Simulation summary

Si2Te (Cmcm, no. 63) | r²SCAN+rVV10 | exfoliation energy: 20.3 meV/Å^2 | exfoliation energy per unit area without the van der Waals term: 5.64 meV/Å^2
CaPtSi3 (I4mm, no. 107) | DFT (r2SCAN) | crystal density: 6.04 g cm⁻³ | decomposition energy (negative if stable): 14 meV/atom | cohesion energy: 5.03 eV/atom | N(EF): 0.27 per eV per atom
LuHf7O16 (Fm-3m) | r²SCAN0 | magnetic moment: 0.0 μ_B/atom
olivine Cd2GeO4 | hybrid DFT (HSE06) | smallest vertical energy difference, up to 5 eV, between the electron band and the next band near the conduction band edge in HSE06: 1.80 eV
GdWO4Br (P-1, no. 2) | r²SCAN+U | average volume per atom: 18 Å³ per atom
LuYO2(O2) (Cm, no. 8), (11-1) facet | DFT (r2SCAN) | γ_surf: 1.0 J/m2
NdGaSb2 (I-42d) | r²SCAN+rVV10 | average volume per atom: 26 Å³ per atom
Ta3Al2C (P4132, no. 213) | DFT (r2SCAN) | magnetic moment: 0.0 μ_B/atom
Hf15ReO32 (P1, no. 1) | DFT (r2SCAN) | ΔEf: -3.6 eV/atom
D019 Ti3Ga (P63/mmc, no. 194) | DFT (r2SCAN) | particle elongation (Gibbs–Wulff construction): 1.04 | flatness of the minimum-surface-energy crystal shape: 1 | dominant facet family's share of the equilibrium crystal shape (ECS) area: 50.8 % | area-weighted mean surface energy from the Wulff construction: 2.09 J/m2 | formation energy E_f of 5 nm NPs: -0.083 eV/atom | sphericity of the equilibrium crystal shape: 0.96
Pt3Al (Pm-3m), (111) surface | DFT (r2SCAN) | γ_surf: 1.8 J/m2
CaLaIn (P63/mmc, no. 194) | DFT (r2SCAN) | average volume per atom: 32 Å³ per atom
HoTlIn (Cmmm, no. 65) | DFT (r2SCAN) | shear modulus G: 34 GPa | E: 86 GPa
Zr2Ni2In (P4/mbm), (201) surface, no spin | DFT (r2SCAN) | E_vac − EF: 3.9 eV
Ca7MgV8O16 (C2/m, no. 12) | DFT (r2SCAN) | crystal density: 4.47 g cm⁻³ | decomposition energy (negative if stable): 50 meV/atom | cohesion energy: 5.78 eV/atom
Zr3SiC(023) surface (Cmcm, no. 63) | DFT (r2SCAN) | γ_surf: 2.1 J/m2
Sr2Hf7O16 (R-3, no. 148) | PBE0 | static dielectric constant ε0: 17
LiNd2Si2 (P4/mbm, no. 127) | DFT (r2SCAN) | K0: 64 GPa
La3SbS6 (Cmc21, no. 36) | r²SCAN+rVV10 | magnetic moment: 0.0 μ_B/atom
MgCd2Se3 (Cc, no. 9) | r²SCAN+rVV10 | shear modulus G: 15 GPa | E: 42 GPa
Ca16ScAl23O52 (I-4, no. 82) | DFT (r2SCAN) | theoretical electronic band gap: 4.5 eV
Mg2Rh5SiB2 (P4/mbm, no. 127) | DFT (r2SCAN) | shear modulus G: 107 GPa | E: 276 GPa
CrTi2O5 (P-1, no. 2) | r²SCAN+U+rVV10 | K0: 208 GPa
PtSi64 (R-3m, no. 166), O interstitial | DFT (r2SCAN) (remark: with the framework broken) | binding energy of an extra oxygen atom to the host lattice: 2.96 eV
Ba9Y2Si6O24(0001) surface (R-3, no. 148) | DFT (r2SCAN) (remark: may be polar) | γ_surf: 0.9 J/m2
Sr3Nb2O8 (R-3m), (10-11) surface | DFT (r2SCAN) | γ_surf: 0.6 J/m2
Ti2Nb3Mo4 (P-3m1, no. 164) | DFT (r2SCAN) | average volume per atom: 16 Å³ per atom
Sr16TiGe15O48 (Fm-3m) | r²SCANh | magnetic moment: 0.0 μ_B/atom
double perovskite Ba2InTaO6 | DFT (r2SCAN) | ΔEf: -3.0 eV/atom
PbCl2(111) surface (Fm-3m, no. 225) | band alignment in G0W0 (on r²SCAN's bands) (remark: about 0.5 eV less on a face of like energy) | ionisation energy of the most stable surface (G₀W₀): 8.77 eV | electron affinity χ at the G_0W_0 level: 3.54 eV
ZrGe16Si15S48 (P1, no. 1) | hybrid DFT (HSE06) | theoretical electronic band gap: 2.6 eV
AgGa2(001) surface (P4/mmm, no. 123) | DFT (r2SCAN) (remark: on (001), next to Ga) | r2SCAN E_act for surface dissociation of H2O (gas-phase initial state): 0.54 eV | ΔE‡_diss(H2O*, r²SCAN): 0.69 eV | r2SCAN transition-state energy for H2O dissociation: 0.538 eV | final-state energy for H2O dissociation onto adjacent sites (r2SCAN): -0.56 eV